Calculated properties

With r²SCAN, we obtain for the S_O–Ga_i pair in monoclinic Ga2O3 (charge +3, on the Ga site with 4 O at 1.84 to 1.87 Å and the O site with 3 Ga at 1.84 to 1.94 Å, atom: S with 4 Ga at 2.22 to 2.59 Å and 4 O at 2.85 to 2.87 Å, part of the defect) a Bader charge of S (ground state) of -0.97 e. With r2SCAN on r2SCAN+rVV10 geometries, we obtain for an S atom (in C2H6S; bonded to H and C, and to Zn of the surface; donating an H bond to S) of reacted EtSH (bonded to the surface, from which H2S came loose) on sphalerite-type ZnS(110) with one H2S for each top-layer Zn, one third of them dissociated into SH and H (coverage 0.82 × 10¹⁴ cm⁻²) (remark: the surface is metastable, as it has a lower form; other products may be lower) a Bader charge of S (ground state) of -0.11 e, a Bader charge of S (with the core hole, counting its charge) of -0.13 e and an adsorbate's gain of Bader electrons with the core hole (which overstates the charge transfer) of 0.32. Calculations on a surface S atom (bonded to Ge, and to W of the adsorbate; 0.1 Å above the adsorbate-free surface's top heavy atom) beside the adsorbed product of the step S-H* + WF6 → S-WF5* + HF on SH/H-terminated Ge(100)-(2×1) (one of each per dimer, all SH on the same side of the dimer row) (coverage 0.78 × 10¹⁴ cm⁻²) with r2SCAN on r2SCAN+rVV10 geometries (remark: the product may have lower forms) yield a Bader charge of S (ground state) of -0.69 e. Calculations on Nb on Mo's site next to P on S's site in 2H-MoS2 (P63/mmc) (2H polytype, at the measured lattice, charge 0) with r²SCAN yield a Bader charge of S (one atom 2.5 Å from the defect's centre) of -0.70 e, a Bader charge of Mo (mean over 2 atoms 2.5 Å from the defect's centre) of 1.15 e, a Bader charge of S (mean over 2 atoms 2.6 Å from the defect's centre) of -0.69 e, a Bader charge of S (mean over 2 atoms 3.4 Å from the defect's centre, the lower in value of 2 sorts there) of -0.70 e, a Bader charge of S (mean over 2 atoms 3.4 Å from the defect's centre, the higher in value of 2 sorts there) of -0.64 e and a Bader charge of Mo (one atom 3.4 Å from the defect's centre) of 1.24 e.